Computed values

rev-vdW-DF2 predicts that the band of the C-H stretch of CH bonded to two C and Ru (5 modes per cell) at the reacting site before the step O-Ru(C5H5)(CO)2* + H2O → O-Ru(OH)(CO)2* + CpH (earlier: RuCpEt(CO)2 binds at O-H and loses Et as C2H6) on α-cristobalite SiO2(101) surface with 4.9 single silanol groups per nm² (in-plane cell area of 1.6 nm²) (remark: such values missed their lab check in r2SCAN+rVV10) has an intensity-weighted harmonic frequency ΣI_iω_i/ΣI_i of 3160 1/cm.